## cobalt manganese telluride (CoMnTe2) (space group #164)
DFT (r2SCAN) results
largest local moment: 4.25 Bohr magnetons
saturation magnetization: 0.82 T
magnitude of the spin polarisation P at the Fermi energy: 92 %
magnetic energy difference ΔE = E_other − EFM (lowest-energy other order): 38 meV per magnetic atom

## intermetallic Ni2Ga3 (space group #164), (01-11) slab
DFT (r2SCAN) results
r2SCAN energy change on adsorption of H2O without dissociation: -0.47 eV

## TiMnAl (space group Cmcm)
DFT (r2SCAN) results
bulk modulus: 87 GPa

## Hf2N2Te (space group #194)
DFT (r2SCAN) results
enthalpy of formation: -1.63 eV/atom